First-principles data

According to r²SCAN, orthorhombic RuOs2Ir (No. 38) has a magnetic moment of 0.00 μB per atom.
According to r²SCAN+U, orthorhombic Cu2FeAlO5 (No. 63) has a magnetic moment of 0.00 μB per atom.
At the r²SCAN level, MgF2 (Pn-3m) shows a magnetic moment of 0.00 μB per atom.
According to r²SCAN, orthorhombic CrOsO4 (No. 18) has a magnetic moment of 0.00 μB per atom.
At the r²SCAN level, orthorhombic Ca2PdZrO6 (No. 51) shows a magnetic moment of 0.00 μB per atom.
At the HSE06+D3 level, trigonal Cu2TiTe2 (No. 164) shows a magnetic moment of 0.00 μB per atom.
According to r²SCAN+U+rVV10, TiSbCO5 (Cmce) has a magnetic moment of 0.00 μB per atom.
According to r²SCAN, tetragonal BeP2N4 (No. 82) has a magnetic moment of 0.00 μB per atom.
At the r²SCAN level, CrNi2Ga2 (P4/nmm) shows a magnetic moment of 0.09 μB per atom.
At the r²SCAN+rVV10 level, monoclinic Gd2SnO5 (No. 14) (remark: the magnetic order is undecided) shows a magnetic moment of 0.00 μB per atom.
At the r²SCAN+rVV10 level, Sb4Se5S (P21/c) shows a magnetic moment of 0.00 μB per atom.
According to r²SCAN, B-Nb2O5 (No. 15) has a magnetic moment of 0.00 μB per atom.